Calculated properties

Compound & Case & Theory & Remark & Result \\
\hline
amorphous SiO2 with 4.1 OH per nm² & band of the symmetric C-H stretch of CH3 bonded to Si (2 modes per cell) at the reacting site after the step O-H* + O-SiMe2(NMe2)* → (O)2SiMe2* + HNMe2 (earlier: SiMe2(NMe2)2 binds at O-H and loses NMe2 as HNMe2), 1.5 nm² cell & PBEsol & one small patch, and a learned potential made the glass; the product may have lower forms & mean internuclear distance r of the bonds taking part in the stretch 1.103 Å \\
elementary step COOH* + * → CO$_2$* + H* on Pt(111) & - & RPBE//rev-vdW-DF2 & not checked against measurements & ΔE$_{rxn}$ (species adsorbed separately) -0.40 eV \\